First-principles data

Q: What does BSE on r²SCAN give for CeTi2O6 (C2/c, no. 15)?
A: The X-ray linear dichroism (XLD) at the oxygen K edge is 2.33 Mb and the energy of the first O K-edge peak below the conduction band minimum (BSE) is -0.9 eV.

Q: What does r2SCAN give for TiNb5C6 (C2/m, no. 12)?
A: The crystallographic density Dx is 7.30 g/cm3, the decomposition energy (negative if stable) is -1 meV/atom, the cohesive energy of the solid is 7.59 eV atom⁻¹ and the DOS(EF) is 0.35 per eV per atom.